Simulation summary

We ran PBEsol on HSE06 geometries on a Ge-for-Al substitution in α-alumina (charge -2, spin 1/2, about C3 symmetry, nucleus: Al with 6 O at 1.78 to 2.00 Å, 4.04 Å from the atom with the most spin, mean of 3 alike) (remark: this charge is never the stable one) and found that its quadrupole coupling eQVzz/h of ²⁷Al is -6.22 MHz and its net spin on the atom (in its Voronoi cell) is 0.001 electrons.